First-principles data

crystal	space group	functional	N(E_F) [per eV per atom]
Sr2Zn3InGe4	No. 115	r²SCAN	0.17
CaYPd2	No. 123	r²SCAN	0.49